| compound | system | method | remark | result |
|---|---|---|---|---|
| amorphous InGaZnO4 of low density (5.24 g/cm³) | metal atom (of those within 4 Å) whose 1s level changes most at interstitial H (charge +1) | LAK on r²SCAN geometries | such values missed their lab check, which had only other elements; a learned potential made the glass; some sites include a lasting rearrangement of the glass | average absolute ¹¹⁵In quadrupole coupling constant C_Q over 6 sites occupied by In 225 MHz; smallest ¹¹⁵In NMR quadrupolar coupling magnitude C_Q among 6 sites where the atom in question is indium 146 MHz; largest ¹¹⁵In NMR quadrupolar coupling magnitude C_Q among 6 sites where the atom in question is indium 253 MHz; standard deviation (1σ) of the magnitude of the ¹¹⁵In quadrupolar coupling constant C_Q over 6 In sites 40 MHz |
| sapphire (Al2O3) | N-vacancy pair (NO–VO), charge -1, atom: N with 4 Al at 1.82 to 1.88 Å, part of the defect | r²SCAN | - | ground-state Bader charge of N -2.37 e |